First-principles data

crystal; system; functional; remark; lower limit of log10 of the uptake rate on Cl-terminated Si over that on SiO2 (400 °C); lower limit of log10 of the uptake rate on Cl-terminated Si over that on SiO2 (500 °C); lower limit of log10 of the uptake rate on Cl-terminated Si over that on SiO2 (600 °C); upper limit of log10 of the uptake rate on Cl-terminated Si over that on SiO2 (400 °C); upper limit of log10 of the uptake rate on Cl-terminated Si over that on SiO2 (500 °C); upper limit of log10 of the uptake rate on Cl-terminated Si over that on SiO2 (600 °C)
(2×1)-reconstructed Si(100) with each dimer atom capped by a single Cl compared with amorphous SiO2 bearing 4.1 OH/nm²; initial uptake of AsH3 with no inhibitor, precursor pressure of 10 Pa; transition-state theory on optB88-vdW//r2SCAN+rVV10 (no better than guessing on published processes); "r2SCAN+rVV10 missed its lab check on sticking probabilities; first steps on ideal surfaces, not a film's selectivity; one patch of a glass that a learned potential made; the limits are for a further step that takes 1 s or no time; the slab has a lower form; this approach missed its lab check on selectivity"; 5.2; 4.5; 3.9; 7.2; 6.2; 5.4